According to RPBE ΔSCF on r2SCAN+rVV10 geometries, a surface Ti atom (bonded to 8 Si, and to C of the adsorbate; level with the adsorbate-free surface's top heavy atom) beside reacted SiHMe3 (split into C3H9Si (on Si and Ti) and H (on Si and Ti)) on clean C54-TiSi$_2$(001) slab (0.64 nm⁻² coverage) (remark: its lab check passed, but had no case like this; the thin slab distorts; the surface is metastable, as it has a lower form; other products may be lower) has a Ti 2p3/2 core-level shift with respect to the substrate line of 0.54 eV.